CsSnBrCl$_2$ (space group I4/mcm, no. 140); r2SCAN+rVV10; V/N 34 Å3/atom
AgHgTeI (space group R3m, no. 160); r2SCAN+rVV10; V/N 35 Å3/atom
brannerite-type CuV$_2$O$_6$ (space group C2/m, no. 12); r2SCAN+U; V/N 11 Å3/atom
Am2BrF4 (space group R-3m); DFT-r2SCAN; V/N 17 Å3/atom